aqueous hydrolysis of the silicon model compound SiF3-SiH2F at the Si-Si bond, associative pathway in pure water, 3 extra explicit H2O by PBE0-D3(BJ)/SMD//B3LYP-D4 (remark: this method missed its lab check) -> G_rel of the reactant complex (RC) at 25 °C, with the infinitely separated reactants set to zero 4.5 kJ mol⁻¹, free energy of TS1 (Si–O formation with H transfer) relative to the isolated reactants at 25 °C 46.8 kJ mol⁻¹, ΔG of the adduct intermediate with respect to the separate reactants at 25 °C 0.9 kJ mol⁻¹, ΔG(TS2) vs. separated reactants (Si–Si cleavage, 3 H transfers, 25 °C) 82.8 kJ mol⁻¹, relative Gibbs energy of the post-reaction complex (25 °C, separated reactants as zero) -91.9 kJ mol⁻¹
single Fe adatom on uncoated AlN(10-10) by HSE06+D3(BJ)//r2SCAN+rVV10 (remark: the same calculation in r2SCAN+rVV10 missed its lab check on metal adatoms) -> adsorption energy referenced to the isolated gas-phase atom (negative if bound) -2.460 eV
isolated W adatom on W(110) with 0.25 ML of Ir substituted into the surface layer by PBEsol (remark: not checked against measurements; the added element's arrangement is assumed) -> adatom migration barrier for hopping in the most favourable direction 1.576 eV, Ea (exchange mechanism, adatom with surface atom) 1.862 eV
Ir(cyclo[CCH2CH2CHCHCH2CH2CH])(MeCp) adsorbed on Ir(111) precovered with 3.7 N per nm², in-plane cell area 1.61 nm² by rev-vdW-DF2 (remark: this method missed its lab check on clean surfaces; an adsorbate's ring lies on the surface, and has nearly left its metal) -> formation energy referenced to solid Ir and gas-phase CH4 and H2 12.06 eV, weakening of adsorption relative to the clean surface (positive if weaker) 0.71 eV